First-principles data

monoclinic GaAlBiSb (space group Cc, monoclinic) by TPSSh => calculated energy gap 0.41 eV
tetragonal HfPd6Cd (space group P4/mmm, tetragonal) by r2SCAN+SOC => calculated energy gap 0.00 eV